First-principles data

Within r2SCAN, an O vacancy near the interface of amorphous Al2O3 on β-Ga2O3(-201) (1.4 Å into the amorphous Al2O3 from interface 1, at a site bonded to 3 Al, Fermi level at the VBM of β-Ga2O3, against O2 molecules) (remark: one site in one model; a lower structure may be missing; not checked against measurements) is found to have a ΔH_f (q = +2) of 1.30 eV.
near-interface O vacancy in Al2O3/In0.5Ga0.5As(110) (5.5 Å into the amorphous Al2O3 from interface 2, the lower (110) face of In0.5Ga0.5As against Al2O3, at a site bonded to 3 Al, Fermi level at the VBM of In0.5Ga0.5As, against O2 molecules) was studied in HSE06 (remark: one site in one model; not checked against measurements), where its ΔH_f (q = 0) equals 6.39 eV.